Computed values

DFT-r2SCAN gives rhombohedral Sc4PdZn2Ga (space group R-3m) a plasma frequency ω_p of 3.80 eV, a r.m.s. Fermi speed of 4.20 ×10⁵ m/s, an electrical resistivity times electron MFP of 15.6 ×10⁻¹⁶ Ω m², a minimum plasma frequency of 3.79 eV, a largest principal plasma frequency of 3.80 eV and a product of bulk resistivity and mean free path (ρ_0λ) along the optimal axis of 15.5 ×10⁻¹⁶ Ω m².
DFT-r2SCAN gives tetragonal Ba2Pt3AgZn4 (space group P-4m2) a plasma frequency ω_p of 3.89 eV, a r.m.s. Fermi speed of 5.88 ×10⁵ m/s, an electrical resistivity times electron MFP of 20.9 ×10⁻¹⁶ Ω m², a minimum plasma frequency of 2.92 eV, a largest principal plasma frequency of 4.30 eV and a product of bulk resistivity and mean free path (ρ_0λ) along the optimal axis of 17.4 ×10⁻¹⁶ Ω m².